Calculated properties

With r²SCAN, we obtain for an added K atom in a-W2N (relaxed from the largest voids, site-averaged) (remark: not checked against measurements; a learned potential made the glass) a solution energy with bulk potassium as the reference state of 1.28 eV.

With transition-state theory on ωB97M-V//r2SCAN+rVV10, we obtain for tetrakis(dimethylamido)hafnium adsorbed on a full inhibitor layer of butyl(dimethylamino)dimethylsilane (bound by SiMe2(nBu)(NMe2) + H* → SiC6H15* + C2H7N; 2.1 per nm²) on amorphous SiO2 with 4.1 OH per nm² (1.45 nm² cell, gas at 10 Pa) (remark: not checked against measurements; one patch of a glass that a learned potential made; the slab has a lower form; with estimated vibrations) a lg θeq for molecular adsorption at 250 °C, with no reactions considered of -7.2.